Calculated properties

fluorine-terminated (0001) surface of α-quartz SiO2 (9.7 F atoms per nm²), etch step (*O)SiF3 + H(g) → *O• + SiHF3(g) (H• breaking the last Si-O back bond, from the Si side; once the site has reacted with 1 HF), 1.44 nm² slab model | r2SCAN+rVV10 (remark: one edge is a state of the slab's back) | lowest unoccupied energy level of the slab relative to vacuum after the reaction step and removal of any gaseous product -7.00 eV
Ge(110) with a monolayer of H (one on each outermost Ge atom), etch step (*Ge)(*GeH)GeCl2 → the surface without it + GeCl2(g) (GeCl2 leaving; once the site has reacted with 1 HCl), 1.36 nm² slab model | r2SCAN+rVV10 (remark: its k-points omit Γ, so the gap may be too wide) | lowest unoccupied energy level of the slab relative to vacuum after the reaction step and removal of any gaseous product -3.61 eV